Calculated properties

- orthorhombic Sc2CrAuC [No. 65], magnetic moments in a 120° spiral: DFT (PBEsol) density of states within about 0.4 eV of the Fermi level 0.717 states/eV per atom, largest spin moment on one atom 1.231 μB
- C6H4F4Br2N2 [P-1], on the lattice of C6H4F4I2N2: DFT-LDA (remark: doubtful) hole mass (harmonic mean over directions) 2.825 m_e
- NiPS3 [C2/m], +2% uniaxial strain along [100]: rev-vdW-DF2 volume 18.3 Å³ per atom
- monoclinic TaMo6Cr [No. 12], ordered, space group C2/m: MACE-MPA-0 (machine-learned potential) energy of formation 0.00 eV per atom
- cubic AuAsF6 [No. 225]: DFT-LDA calculated band gap 0.00 eV
- tetragonal NaLiTlPO4 [No. 82]: r2SCAN meta-GGA energy of formation -2.21 eV per atom
- monoclinic TaW5 [No. 12]: HSE12s (remark: without LO-TO splitting) top optical phonon 232 cm⁻¹
- orthorhombic Nb2Ni [No. 69]: HSE06 hybrid DFT density of states within about 0.2 eV of the Fermi level 0.614 states/eV per atom, mean Fermi velocity 5.658 10⁵ m/s, shear modulus (Hill average) 64.40 GPa, Young's modulus (Hill average) 174.2 GPa, Poisson's ratio (Hill average) 0.352, longitudinal speed of sound in a polycrystal 5.635 km/s
- orthorhombic CrPSiO [No. 26], ferromagnetic alignment: HSE06 hybrid DFT calculated band gap 0.00 eV
- trigonal VSi7C8 [No. 156]: r2SCAN meta-GGA density 3.400 g/cm³, mean distance to the nearest neighbour 1.889 Å, lattice constant a 3.083 Å, lattice constant c 20.39 Å, mean distance from the V site to its 4 nearest neighbours 1.961 Å
- trigonal Hf3Ta2SbN6 [No. 156], using the Hf3Ta2WN6 cell parameters: HSE06 hybrid DFT density of states within about 0.4 eV of the Fermi level 0.175 states/eV per atom
- Ce3LuTe2SeS [Pm]: MACE-MPA-0 (machine-learned potential) energy of formation -1.60 eV per atom